Calculated properties

## rhombohedral Co$_{4}$SiGe$_{3}$ (R3, no. 146)
r2SCAN results
elastic stiffness constant C$_{44}$: 87.51 GPa
Hill-averaged Poisson ratio: 0.285
polycrystalline longitudinal elastic wave velocity v$_{l}$: 6.066 km/s
polycrystalline shear wave velocity: 3.326 km/s
Θ$_{D}$ (elastic): 487.3 K

## tetragonal cadmium tin zinc oxide Cd$_{2}$SnZnO$_{4}$ (P4mm, no. 99)
r2SCAN+D3(BJ) results
volume per atom: 14.1 A^3/atom

## AsSbSeTe$_{2}$, 2D slab
HSE06 results
ionisation energy: 5.27 eV

## hexagonal MoHfCN (P-6, no. 174)
WC results
calculated band-gap energy: 0.00 eV

## zinc-blende aluminum arsenide (F-43m, no. 216), uniaxial strain ∥ [001]: +2.4%
SCAN results
calculated direct band gap: 2.389 eV
experimental value: unstrained AlAs (F-43m): smallest direct gap = 3.02 eV (298 K, at zone centre)

## rhombohedral yttrium scandium nitride Y$_{2}$Sc$_{3}$N$_{5}$ (R-3m, no. 166)
PBE results
remark: doubtful: it includes the strain energy of another functional's geometry
heat of formation: -1.81 eV/atom

## AgBP$_{2}$S$_{6}$, 2D slab, isotropic in-plane strain of -0.75%
PBE results
ionisation energy: 5.70 eV

## L10 GaMn (P4/mmm, no. 123)
PBE results
average DOS within approximately ±0.2 eV of the Fermi level: 0.476 states/eV per atom
average Fermi velocity: 5.171 10⁵ m/s
electron spin polarization in an energy window around E$_{F}$: -27.69 %
largest atomic spin magnetic moment: 2.533 Bohr magnetons

## orthorhombic barium titanium tin oxide Ba$_{2}$TiSnO$_{6}$ (Pmm2, no. 25)
rigid-ion Morse (force field) results
remark: doubtful
volume per atom: 13.4 A^3/atom

## tetragonal intermetallic Fe$_{2}$PtNi (I4/mmm, no. 139)
MACE-MPA-0 (machine-learned potential) results
volume per atom: 12.8 A^3/atom

## In2GaAs3 (Imm2)
LDA results
remark: doubtful: it includes the strain energy of another functional's geometry
heat of formation: -0.21 eV/atom

## MgSnN2 (R3m), on the lattice of MgGeN2
PBEsol results
remark: without LO-TO splitting
highest-frequency Γ mode without LO–TO splitting: 767 cm-1

## ZrNBr (zirconium nitride bromide), 2D slab, isotropic in-plane strain of -2%
HSE06@PBE results
electron affinity: 3.49 eV

## tetragonal intermetallic W$_{2}$Ni (I4/mmm, no. 139), in the unit cell of W$_{2}$Mo
PBEsol results
mean distance to the closest neighbouring atom: 2.711 Å
⟨d$_{NN}$⟩ (Ni site, 8-fold coordination): 2.743 Å

## α-germanium nitride
PBEsol results
volume per atom: 12.5 A^3/atom

## orthorhombic vanadium cobalt silicide VCoSi (Pnma, no. 62), [001], [010] shear strain component = +3.38%
r2SCAN+rVV10 results
calculated band-gap energy: 0.00 eV